Simulation summary

At the LAK + Landauer transport level, B at the Σ19 (116)[1-10] symmetric tilt grain boundary in bcc W (interstitial, 3.23 solute atoms per nm²) (remark: the same calculation in r2SCAN missed its lab check on pure metals' clean boundaries; the functionals differ widely on the added resistance; may not be converged) shows a change in specific resistance relative to the clean grain boundary of -0.26 fΩ m², a resistance-area product of 1.31 fΩ m², a 1 − T̄ (T̄ = mean electron transmission probability) of 50.3 % and an area-normalised Landauer conductance, G/A of 0.3843 ×10¹⁵ S/m².